Calculated properties

amorphous HfAl2O5, Co on Hf's site
functional: HSE06 hybrid DFT
remark: this method missed its lab check; a learned potential made the glass
σ of the vertical level E − EV over sites, q = 0 → -1: 0.28 eV
σ of the vertical level E − EV over sites, q = -1 → -2: 0.32 eV
σ of the vertical level E − EV over sites, q = -2 → -1: 0.19 eV
σ of the vertical level E − EV over sites, q = -3 → -2: 0.36 eV